Simulation summary

gaseous Ru(CO)(CNMe)⁺, doublet, cation of: carbonyl(methyl isocyanide)ruthenium by ωB97X-D3(BJ) => net Hirshfeld charge on the Ru atom 0.63 e, CO ligand charge (Hirshfeld) 0.07 e, Hirshfeld charge on the methyl isocyanide ligand 0.30 e, Hirshfeld spin on Ru 0.99, Hirshfeld spin population of the CO ligand 0.00, Hirshfeld spin population on the methyl isocyanide ligand 0.01
gaseous RuF3(NH2)⁻, quartet, anion of: amidotrifluororuthenium by ωB97X-D3(BJ) => net Hirshfeld charge on the Ru atom 0.45 e, Hirshfeld q_min(F) -0.42 e, maximum F partial atomic charge (Hirshfeld) -0.38 e, net Hirshfeld charge on the amido (NH2) group -0.28 e, Hirshfeld spin on Ru 2.44, Hirshfeld spin population per F atom 0.12